| crystal | space group | system | method | remark | result |
|---|---|---|---|---|---|
| CF2* on rutile GeO2(110) fluorinated with 5.6 on-top and 5.6 bridging F per nm² | - | associative (non-dissociative) adsorption at 0.93 nm⁻² | HSE06-D3//r²SCAN+rVV10 | not checked against measurements; depends on the slab's thickness; at best metastable, as a reacted form is lower in r2SCAN+rVV10 | adsorption energy (negative if bound) -0.21 eV |
| elementary step SiH3CH3* → CH3* + SiH3* on the Si-terminated tetragonal MoSi2(112) slab bearing 16.9 F per nm² | - | surface cell area 1.24 nm² | r²SCAN+rVV10//rev-vdW-DF2 | the same calculation in rev-vdW-DF2 missed its lab check on clean surfaces' barriers; the layer has a lower arrangement that the search missed; the surface itself rearranges; the layer rearranges into a higher form than its reference, and a lower one may exist; may include a further rebuilding of the surface; the clean surface was searched harder than the layer; it binds differently on the clean surface | energy of the transition state less that on the clean surface, both relative to the gas 2.38 eV |
| wurtzite AlN | No. 186 | substitutional O impurity at the N site complexed with a substitutional Ti impurity at the Al site, charge 0, spin 1, about Cs symmetry, nucleus: Al with 4 N at 1.85 to 1.90 Å, 3.19 Å from the atom with the most spin | PBEsol on HSE06 geometries | - | quadrupole coupling eQVzz/h of ²⁷Al -3.68 MHz; net spin on the atom (in its Voronoi cell) 0.020 electrons |
| bare Pd(111) surface | - | surface Pd atom (bonded to 9 Pd, and to Cl of the adsorbate; 0.1 Å above the adsorbate-free surface's top heavy atom) beside reacted SiHCl3 (split into Cl3Si (on Pd) and H (on Pd)), θ = 0.95 nm⁻² | r²SCAN+rVV10 | other products may be lower | shortest bond length Pd-Pd 2.76 Å; longest bond length Pd-Pd 2.83 Å; bond length Pd-Cl (to the adsorbate) 2.52 Å |
| gaseous Fe(C4H6)(CO)3 | - | name: (butadiene)tricarbonyliron | G0W0@ωB97X-D3(BJ)//ωB97X-D3(BJ) | not checked against measurements | binding energy of occupied level 1 (counted from the highest, with levels of like energy grouped) 8.1 eV; binding energy of occupied level 2 (counted from the highest, with levels of like energy grouped) 8.6 eV; binding energy of occupied level 3 (counted from the highest, with levels of like energy grouped) 8.8 eV; binding energy of occupied level 4 (counted from the highest, with levels of like energy grouped) 8.9 eV; binding energy of occupied level 5 (counted from the highest, with levels of like energy grouped) 9.6 eV; binding energy of occupied level 6 (counted from the highest, with levels of like energy grouped) 11.7 eV |
| 14.9 O/nm² adsorbed on the initially bare 4H-SiC (11-20) surface | - | 1.07 nm² surface cell | r²SCAN+rVV10 | a lower structure may exist; a rebuilt layer, which a real surface needn't reach | number of broken back bonds in the cell 24 |
| amorphous In-Ga-Zn oxide (In:Ga:Zn = 2:3:1) | - | Ga atom (bonded to 4 O at 1.81 to 1.88 Å), defect-free, quenched sample 6 | LAK on r²SCAN geometries | such values missed their lab check; a learned potential made the glass | quadrupole coupling C_Q of ⁷¹Ga 10.5 MHz |
| isolated magnesium adatom on Ru(0001) at full hydrogen coverage of the fcc hollows | - | adsorption only, no surface reaction | RPBE | the same calculation in r2SCAN+rVV10 missed its lab check | binding energy against the free atom (positive if bound) 0.89 eV |